DFT results

| crystal | symmetry | case | functional | remark | result |
|---|---|---|---|---|---|
| TiMnAl2 | P4/mmm | Fe substituting for Mn, 1 in 8 | DFT-PBEsol | - | substitution energy -0.1 eV |
| La8PtPd5 | I-4, tetragonal | neutral vacancy on the lanthanum sublattice (V_La) (next to 3 Pd), 28-atom supercell, elemental reference states | DFT-PBEsol | - | defect formation energy 1.8 eV |
| Ga8As5SeSb2 | C2, monoclinic | well-separated dopants | DFT-r2SCAN | doubtful | interaction energy of the pair (negative for attraction) 0.067 eV |
| NbMo3Se7Te | P1, triclinic | tungsten at the molybdenum position (W_Mo) (next to 5 Se and 1 Te), 1 in every 6 substituted | HSE06+D3(BJ) | doubtful: it includes the strain energy of another functional's geometry | substitution energy 0.4 eV |